Measurements on unstrained Nb3Sn (A15, Pm-3n) find a = 5.293 Å (298 K). Measurements on unstrained Nb3Sn (Pm-3n) find a density of 8.92 g/cm³. At the r2SCAN level, A15 niobium-three-tin (space group Pm-3n) (+2% uniaxial strain along [111]) shows a lattice constant a of 5.311 angstrom, a density ρ of 8.818 g/cm3, an average distance from each atom to its closest neighbor of 2.734 angstrom, a distance from niobium to the closest atom in its first coordination shell of 2.657 angstrom, a maximum distance from Nb to its first-shell neighbors of 3.327 angstrom and an avg. transverse strain εT of -0.830 %.
According to r2SCAN, IrCoGe2 (space group Pmn2_1) (+2% uniaxial strain along [010]) has a lattice constant a of 3.390 angstrom, a b-axis length of 5.503 angstrom, a unit cell dimension c of 6.187 angstrom, a density ρ of 11.41 g/cm3, an average distance from each atom to its closest neighbor of 2.401 angstrom and a distance from iridium to the closest atom in its first coordination shell of 2.407 angstrom.
At the r2SCAN level, Al2AgCuSe2Te2 (space group P1) shows a lattice constant a of 5.972 angstrom, a b-axis length of 5.985 angstrom, a unit cell dimension c of 7.100 angstrom, a density ρ of 5.115 g/cm3 and an average distance from each atom to its closest neighbor of 2.495 angstrom.
According to r2SCAN, Pb5C4Ge (space group I-4m2) (+0.5% biaxial strain in the (001) plane) has a lattice constant a of 3.863 angstrom, a unit cell dimension c of 28.51 angstrom, a density ρ of 9.029 g/cm3, an average distance from each atom to its closest neighbor of 2.364 angstrom, a distance from carbon to the closest atom in its first coordination shell of 2.320 angstrom and a maximum distance from C to its first-shell neighbors of 2.345 angstrom.